Formula & Symmetry & Case & Functional & Remark & Result \\
\hline
elementary step SiF2* + * → SiF* + F* on Mo5Si3(110) with Si termination & - & - & rev-vdW-DF2 & - & Si-F bond length in the transition state (breaking bond) 2.67 Å; magnitude of the imaginary frequency at the transition state in the rigid-slab approximation 35 cm-1; net Bader charge of the adsorbate at the transition state -0.83 e; zero-point energy correction to the forward activation energy -0.02 eV \\
cubic Cu & Fm-3m & (111) cleavage through a layer of interstitial O, oxygen sheet concentration 4.52/nm², equivalent to 1 in every 4 primitive planar cells, neutral supercell, split at an interlayer distance of 2.06 Å & RPBE on rescaled r2SCAN geometries & not checked against measurements & change in work of separation per O solute atom vs. the undoped crystal, without surface relaxation -1.32 eV; ideal cleavage strength (rigid separation, estimated at the opening where the r2SCAN stress peaks) 11.5 GPa; relative change in maximum cleavage stress with respect to the pristine crystal, estimated at the separation where the r²SCAN traction peaks -33.9 % \\